Co2AlBi (P21), +1% uniaxial strain along [010], other dimensions held
functional: DFT-PBE
average nearest-neighbor distance ⟨d_NN⟩: 2.487 Å
shortest Al–X distance (X in the first shell): 2.405 Å
maximum distance from Al to its first-shell neighbors: 2.805 Å

ZrW5N6 (zirconium tungsten nitride) (P-31m), +1% uniaxial strain along [1-100], other dimensions held
functional: DFT-PBE
average nearest-neighbor distance ⟨d_NN⟩: 2.200 Å
shortest W–X distance (X in the first shell): 2.183 Å
maximum distance from W to its first-shell neighbors: 2.234 Å

TiMoS4 (titanium molybdenum sulfide) (P-6m2), on the lattice of ZrMoS4
functional: PBE+D3(BJ)
average nearest-neighbor distance ⟨d_NN⟩: 2.444 Å
avg. NN distance at the Ti site (6 neighbors): 2.442 Å

Si3GeO8 (C2), on the lattice of SnSi3O8
functional: DFT-PBEsol
average nearest-neighbor distance ⟨d_NN⟩: 1.633 Å

TiTe2 (titanium telluride), two-dimensional crystal
functional: DFT-PBEsol
remark: doubtful
average nearest-neighbor distance ⟨d_NN⟩: 2.743 Å

Nb4VC5 (R-3m), +2% biaxial strain in the (11-20) plane, other dimensions held
functional: DFT-PBEsol
average nearest-neighbor distance ⟨d_NN⟩: 2.206 Å
shortest Nb–X distance (X in the first shell): 2.229 Å
maximum distance from Nb to its first-shell neighbors: 2.265 Å

MgCoO2 (magnesium cobalt oxide) (P3m1), on the lattice of MgMnO2
functional: DFT-PBE
average nearest-neighbor distance ⟨d_NN⟩: 2.028 Å
avg. NN distance at the Co site (4 neighbors): 2.039 Å

V2W2CN3 (Pmm2), +2% biaxial strain in the (001) plane, other dimensions held
functional: DFT-PBEsol
average nearest-neighbor distance ⟨d_NN⟩: 2.129 Å
shortest W–X distance (X in the first shell): 2.110 Å
maximum distance from W to its first-shell neighbors: 2.181 Å

Cr2F3Cl3, two-dimensional crystal, +0.8% uniaxial strain in its plane, at right angles to a shortest lattice vector
functional: DFT-PBEsol
average nearest-neighbor distance ⟨d_NN⟩: 2.088 Å
z_max − z_min of the atomic positions: 2.343 Å
shortest Cr–X distance (X in the first shell): 1.959 Å
maximum distance from Cr to its first-shell neighbors: 1.962 Å
in-plane strain perpendicular to the loading direction: -0.278 %

GaAl2PAs2 (P3m1), +2.25% biaxial strain in the (0001) plane, other dimensions held
functional: DFT-PBE
average nearest-neighbor distance ⟨d_NN⟩: 2.461 Å
shortest As–X distance (X in the first shell): 2.498 Å
maximum distance from As to its first-shell neighbors: 2.508 Å

ordered Zr0.5Ti0.5PdSi2 (Pm), +2% biaxial strain in the (100) plane, other dimensions held
functional: DFT (r2SCAN)
average nearest-neighbor distance ⟨d_NN⟩: 2.471 Å
shortest Ti–X distance (X in the first shell): 2.593 Å
maximum distance from Ti to its first-shell neighbors: 2.767 Å

ordered Zr0.5Hf0.5Si (P21/m), on the lattice of ZrTiSi2
functional: DFT-PBEsol
average nearest-neighbor distance ⟨d_NN⟩: 2.523 Å
avg. NN distance at the Hf site (7 neighbors): 2.688 Å

ordered Sb2Se1.5Te1.5, two-dimensional crystal, +3% biaxial strain in its plane
functional: DFT (r2SCAN)
average nearest-neighbor distance ⟨d_NN⟩: 2.839 Å
z_max − z_min of the atomic positions: 7.097 Å
shortest Te–X distance (X in the first shell): 2.876 Å
maximum distance from Te to its first-shell neighbors: 3.301 Å

Ni3Sn2Sb2 (nickel tin antimonide) (Cm), -2.4% biaxial strain in the (001) plane, other dimensions held
functional: DFT-PBEsol
average nearest-neighbor distance ⟨d_NN⟩: 2.520 Å
shortest Ni–X distance (X in the first shell): 2.451 Å
maximum distance from Ni to its first-shell neighbors: 2.783 Å

PtS2 (platinum sulfide), two-dimensional crystal, on the lattice of PtSe2
functional: DFT-PBE
average nearest-neighbor distance ⟨d_NN⟩: 2.442 Å
z_max − z_min of the atomic positions: 2.273 Å
avg. NN distance at the S site (3 neighbors): 2.442 Å

TaOS (Cmmm), on the lattice of TaOSe
functional: DFT-PBE
average nearest-neighbor distance ⟨d_NN⟩: 2.218 Å
avg. NN distance at the S site (3 neighbors): 2.557 Å

Mn2SiB (Pmn21), on the lattice of Mn2GaB
functional: DFT-PBEsol
average nearest-neighbor distance ⟨d_NN⟩: 2.127 Å
avg. NN distance at the Si site (9 neighbors): 2.430 Å

GeH2 (P212121)
functional: r²SCAN+rVV10
average nearest-neighbor distance ⟨d_NN⟩: 1.650 Å
lattice parameter b: 4.452 Å
average H-site bond length (first coordination sphere): 1.651 Å

HfSiO4 (I-4m2), +1.5% biaxial strain in the (001) plane, other dimensions held
functional: DFT (LDA)
average nearest-neighbor distance ⟨d_NN⟩: 1.834 Å
shortest Si–X distance (X in the first shell): 1.742 Å
maximum distance from Si to its first-shell neighbors: 1.892 Å

intermetallic PtCu3Al8 (C222), +1.5% biaxial strain in the (001) plane, other dimensions held
functional: DFT-PBEsol
average nearest-neighbor distance ⟨d_NN⟩: 2.560 Å
shortest Pt–X distance (X in the first shell): 2.491 Å
maximum distance from Pt to its first-shell neighbors: 2.621 Å

TaP (I41md), on the lattice of TaAs
functional: DFT-PBE
average nearest-neighbor distance ⟨d_NN⟩: 2.617 Å
avg. NN distance at the P site (6 neighbors): 2.631 Å

YGaAl4N6 (Cm), on the lattice of ScGaAl4N6
functional: DFT-PBEsol
average nearest-neighbor distance ⟨d_NN⟩: 1.893 Å
avg. NN distance at the Y site (4 neighbors): 2.138 Å

CsCl-type AgZn, -2.25% biaxial strain in the (001) plane, other dimensions held
functional: DFT (r2SCAN)
average nearest-neighbor distance ⟨d_NN⟩: 2.683 Å
shortest Ag–X distance (X in the first shell): 2.683 Å
maximum distance from Ag to its first-shell neighbors: 2.683 Å

ScP (scandium phosphide) (P63mc), on the lattice of InP
functional: DFT-PBEsol
average nearest-neighbor distance ⟨d_NN⟩: 2.535 Å
avg. NN distance at the Sc site (4 neighbors): 2.545 Å

HfWO5 (hafnium tungsten oxide) (I4mm), on the lattice of TiWO5
functional: DFT-PBE
average nearest-neighbor distance ⟨d_NN⟩: 1.829 Å
avg. NN distance at the Hf site (5 neighbors): 1.943 Å

ordered Hf0.5Zr0.5N (P4/mmm), +2.4% biaxial strain in the (001) plane, other dimensions held
functional: DFT-PBEsol
average nearest-neighbor distance ⟨d_NN⟩: 2.261 Å
shortest N–X distance (X in the first shell): 2.261 Å
maximum distance from N to its first-shell neighbors: 2.318 Å

ordered Ge0.6Si0.4 (R3m), -2.4% biaxial strain in the (0001) plane, other dimensions held
functional: DFT-PBE
average nearest-neighbor distance ⟨d_NN⟩: 2.387 Å
shortest Ge–X distance (X in the first shell): 2.387 Å
maximum distance from Ge to its first-shell neighbors: 2.466 Å

ordered Sn0.5Ge1.5SiN4 (Pm), +6.75% shear strain between [001] and [010]
functional: DFT-PBEsol
average nearest-neighbor distance ⟨d_NN⟩: 1.801 Å
shortest Sn–X distance (X in the first shell): 1.951 Å
maximum distance from Sn to its first-shell neighbors: 2.038 Å

Co2B (cobalt boride) (I4/mcm), +3% biaxial strain in the (001) plane, other dimensions held
functional: DFT-PBE
average nearest-neighbor distance ⟨d_NN⟩: 2.159 Å
shortest B–X distance (X in the first shell): 2.127 Å
maximum distance from B to its first-shell neighbors: 2.174 Å

intermetallic Nb2VRe (P2/m), +2% uniaxial strain along [010], other dimensions held
functional: DFT-PBEsol
average nearest-neighbor distance ⟨d_NN⟩: 2.696 Å
shortest Re–X distance (X in the first shell): 2.699 Å
maximum distance from Re to its first-shell neighbors: 2.755 Å

In2Ga4AlAs7 (indium gallium aluminum arsenide) (Imm2), on the lattice of In2Ga4AlP7
functional: DFT-PBEsol
average nearest-neighbor distance ⟨d_NN⟩: 2.400 Å
avg. NN distance at the As site (4 neighbors): 2.412 Å

PbTiO3 (Amm2), on the lattice of PbZrO3
functional: DFT-PBE
average nearest-neighbor distance ⟨d_NN⟩: 1.974 Å
avg. NN distance at the Ti site (6 neighbors): 2.136 Å